When AlCaH₅ (P2₁/c) is calculated with r²SCAN, the rms displacement along one axis at 298 K (Ca) is 0.101 Å, the rms displacement along one axis at 298 K (Al) is 0.092 Å and the rms displacement along one axis at 298 K (H) is 0.159 Å.
We ran r2SCAN+rVV10 on PbICl (Pnma) and found that its rms displacement along one axis at 298 K (Pb) is 0.187 Å, its rms displacement along one axis at 298 K (I) is 0.127 Å and its rms displacement along one axis at 298 K (Cl) is 0.128 Å.
When V₂Mg₄O₉ (P3̄c1) is calculated with r²SCAN, the rms displacement along one axis at 298 K (Mg) is 0.077 Å, the rms displacement along one axis at 298 K (V) is 0.070 Å and the rms displacement along one axis at 298 K (O) is 0.075 Å.
We ran r2SCAN+U on K₂SrNiN₆O₁₂ (Fm3̄) and found that its rms displacement along one axis at 298 K (K) is 0.175 Å, its rms displacement along one axis at 298 K (Sr) is 0.097 Å, its rms displacement along one axis at 298 K (Ni) is 0.093 Å, its rms displacement along one axis at 298 K (N) is 0.112 Å and its rms displacement along one axis at 298 K (O) is 0.144 Å.
We ran r²SCAN on Sc₂Ba₃F₁₂ (P4/mbm) and found that its rms displacement along one axis at 298 K (Ba) is 0.093 Å, its rms displacement along one axis at 298 K (Sc) is 0.083 Å and its rms displacement along one axis at 298 K (F) is 0.112 Å.
When Fe₁₅Mn (Pm3̄m) is calculated with r²SCAN, the rms displacement along one axis at 298 K (Mn) is 0.070 Å and the rms displacement along one axis at 298 K (Fe) is 0.066 Å.
When Al₃Fe₄Si (P4/mmm) is calculated with r²SCAN, the rms displacement along one axis at 298 K (Fe) is 0.068 Å, the rms displacement along one axis at 298 K (Al) is 0.069 Å and the rms displacement along one axis at 298 K (Si) is 0.062 Å.
We ran r²SCAN on Y₂GeO₅ (P2₁/c) and found that its rms displacement along one axis at 298 K (Y) is 0.067 Å, its rms displacement along one axis at 298 K (Ge) is 0.064 Å and its rms displacement along one axis at 298 K (O) is 0.085 Å.
When dissakisite CaLaMgAl₂Si₃O₁₃H is calculated with r²SCAN, the rms displacement along one axis at 298 K (Ca) is 0.089 Å, the rms displacement along one axis at 298 K (La) is 0.074 Å, the rms displacement along one axis at 298 K (Mg) is 0.073 Å, the rms displacement along one axis at 298 K (Al) is 0.062 Å, the rms displacement along one axis at 298 K (H) is 0.129 Å and the rms displacement along one axis at 298 K (Si) is 0.058 Å.
We ran r²SCAN on ZrNiGe (Pnma) and found that its rms displacement along one axis at 298 K (Zr) is 0.064 Å, its rms displacement along one axis at 298 K (Ni) is 0.075 Å and its rms displacement along one axis at 298 K (Ge) is 0.067 Å.
When Cs₂NiFeC₆N₆ (Fm3̄m) is calculated with r²SCAN, the rms displacement along one axis at 298 K (Cs) is 0.175 Å, the rms displacement along one axis at 298 K (Ni) is 0.089 Å, the rms displacement along one axis at 298 K (Fe) is 0.084 Å, the rms displacement along one axis at 298 K (C) is 0.106 Å and the rms displacement along one axis at 298 K (N) is 0.137 Å.
When VLa₂LiO₆ (P1̄) is calculated with r²SCAN, the rms displacement along one axis at 298 K (Li) is 0.111 Å, the rms displacement along one axis at 298 K (La) is 0.073 Å, the rms displacement along one axis at 298 K (V) is 0.074 Å and the rms displacement along one axis at 298 K (O) is 0.093 Å.
When SnKAs (P6₃mc) is calculated with r2SCAN+rVV10, the rms displacement along one axis at 298 K (K) is 0.151 Å, the rms displacement along one axis at 298 K (Sn) is 0.122 Å and the rms displacement along one axis at 298 K (As) is 0.123 Å.
We ran r²SCAN on Sr₃GeO₅ (P4/ncc) and found that its rms displacement along one axis at 298 K (Sr) is 0.092 Å, its rms displacement along one axis at 298 K (Ge) is 0.072 Å and its rms displacement along one axis at 298 K (O) is 0.106 Å.
When SnBa₃P₃ (P2₁/c) is calculated with r2SCAN+rVV10, the rms displacement along one axis at 298 K (Ba) is 0.123 Å, the rms displacement along one axis at 298 K (Sn) is 0.094 Å and the rms displacement along one axis at 298 K (P) is 0.115 Å.
We ran r²SCAN on TlPt₅Si (P4/mmm) and found that its rms displacement along one axis at 298 K (Pt) is 0.081 Å, its rms displacement along one axis at 298 K (Tl) is 0.086 Å and its rms displacement along one axis at 298 K (Si) is 0.075 Å.
We ran r²SCAN on half-Heusler SnAuEr (F4̄3m) and found that its rms displacement along one axis at 298 K (Er) is 0.078 Å, its rms displacement along one axis at 298 K (Au) is 0.083 Å and its rms displacement along one axis at 298 K (Sn) is 0.077 Å.
When Sr₃SiP₄ (Pnma) is calculated with r²SCAN, the rms displacement along one axis at 298 K (Sr) is 0.102 Å, the rms displacement along one axis at 298 K (Si) is 0.088 Å and the rms displacement along one axis at 298 K (P) is 0.096 Å.
We ran r2SCAN+rVV10 on Al₂SrTe₄ (P4/nbm) and found that its rms displacement along one axis at 298 K (Sr) is 0.133 Å, its rms displacement along one axis at 298 K (Al) is 0.112 Å and its rms displacement along one axis at 298 K (Te) is 0.113 Å.
When Mn₇F₁₆ (R3̄) is calculated with r2SCAN+U, the rms displacement along one axis at 298 K (Mn) is 0.098 Å and the rms displacement along one axis at 298 K (F) is 0.129 Å.
When Sr2Cu2ZnO2Se2 (I4/mmm) is calculated with r²SCAN, the rms displacement along one axis at 298 K (Sr) is 0.089 Å, the rms displacement along one axis at 298 K (Cu) is 0.156 Å, the rms displacement along one axis at 298 K (Zn) is 0.098 Å, the rms displacement along one axis at 298 K (O) is 0.097 Å and the rms displacement along one axis at 298 K (Se) is 0.100 Å.
We ran r²SCAN on Fe₂Mn₃Ge₃ (P6₃/mcm) and found that its rms displacement along one axis at 298 K (Mn) is 0.090 Å, its rms displacement along one axis at 298 K (Fe) is 0.076 Å and its rms displacement along one axis at 298 K (Ge) is 0.077 Å.
When PbCl2-type ThS₂ is calculated with r²SCAN, the rms displacement along one axis at 298 K (Th) is 0.083 Å and the rms displacement along one axis at 298 K (S) is 0.090 Å.
When Ac2(CN2)S2 (C2/m) is calculated with r²SCAN, the rms displacement along one axis at 298 K (Ac) is 0.086 Å, the rms displacement along one axis at 298 K (C) is 0.092 Å, the rms displacement along one axis at 298 K (N) is 0.102 Å and the rms displacement along one axis at 298 K (S) is 0.098 Å.
When TaCaO₂N (Pmc2₁) is calculated with r²SCAN, the rms displacement along one axis at 298 K (Ca) is 0.085 Å, the rms displacement along one axis at 298 K (Ta) is 0.055 Å, the rms displacement along one axis at 298 K (O) is 0.081 Å and the rms displacement along one axis at 298 K (N) is 0.075 Å.
When ZnGdAsO (P4/nmm) is calculated with r²SCAN, the rms displacement along one axis at 298 K (Gd) is 0.078 Å, the rms displacement along one axis at 298 K (Zn) is 0.106 Å, the rms displacement along one axis at 298 K (As) is 0.093 Å and the rms displacement along one axis at 298 K (O) is 0.082 Å.
When double perovskite TaInSr₂O₆ is calculated with r²SCAN, the rms displacement along one axis at 298 K (Sr) is 0.086 Å, the rms displacement along one axis at 298 K (In) is 0.059 Å, the rms displacement along one axis at 298 K (Ta) is 0.055 Å and the rms displacement along one axis at 298 K (O) is 0.089 Å.
When VGdO₄ (P4/nbm) is calculated with r²SCAN, the rms displacement along one axis at 298 K (Gd) is 0.067 Å, the rms displacement along one axis at 298 K (V) is 0.068 Å and the rms displacement along one axis at 298 K (O) is 0.084 Å.
We ran r2SCAN+rVV10 on LaCaAsTe (R3m) and found that its rms displacement along one axis at 298 K (Ca) is 0.101 Å, its rms displacement along one axis at 298 K (La) is 0.087 Å, its rms displacement along one axis at 298 K (As) is 0.089 Å and its rms displacement along one axis at 298 K (Te) is 0.094 Å.
We ran r²SCAN on AlAuHf (F4̄3m) and found that its rms displacement along one axis at 298 K (Hf) is 0.065 Å, its rms displacement along one axis at 298 K (Au) is 0.067 Å and its rms displacement along one axis at 298 K (Al) is 0.076 Å.
When C₆H₆N₉Na₃O₃ (P6̄2c) is calculated with r2SCAN+rVV10, the rms displacement along one axis at 298 K (Na) is 0.140 Å, the rms displacement along one axis at 298 K (C) is 0.112 Å, the rms displacement along one axis at 298 K (O) is 0.150 Å, the rms displacement along one axis at 298 K (N) is 0.129 Å and the rms displacement along one axis at 298 K (H) is 0.206 Å.
When B20 FeGe (P2₁3) is calculated with r²SCAN, the rms displacement along one axis at 298 K (Fe) is 0.077 Å and the rms displacement along one axis at 298 K (Ge) is 0.077 Å.